Within GGA-PBEsol, tetragonal Sr2FeIr4Ge3 [P-4m2] (under uniaxial strain of -1.5% in the [110] direction) is found to have an electronic DOS in a window of about ±0.2 eV centered on the Fermi energy of 0.591 states/eV per atom, a spin polarisation near the Fermi level of -33.61 %, a largest atomic spin magnetic moment of 2.750 μ_B, an elastic strain energy of 2.011 meV/atom and a σ_uniaxial (tensile > 0) of -2.353 GPa.

monoclinic Bi6S2Te7 [C2/m] was studied in HSE06+D3(BJ), where its computed E_gap equals 0.79 eV.